Computed values

r²SCAN gives K4P2O7 (C2/c) a calculated band gap of 4.77 eV.
r²SCAN predicts that rubidium lithium indium oxide (Rb2Li3InO4) (Ibam) has a calculated least direct gap of 3.36 eV.